Simulation summary

With RPBE ΔSCF on r2SCAN+rVV10 geometries, we obtain for a surface Mo atom (bonded to 10 Mo, and to 3 C of the adsorbate; 0.1 Å above the adsorbate-free surface's top heavy atom) beside reacted PhSH (split into C6H5S (on Mo) and H (on Mo)) on bare Mo(110) slab (adsorbed at a surface density of 0.89 × 10¹⁴ per cm²) (remark: its lab check passed, but had no case like this; other products may be lower) a Mo 3d5/2 BE (vs. EF, one-point calibration to experiment) of 227.79 eV and a Mo 3d5/2 chemical shift referenced to the substrate's own Mo 3d5/2 line of -0.11 eV.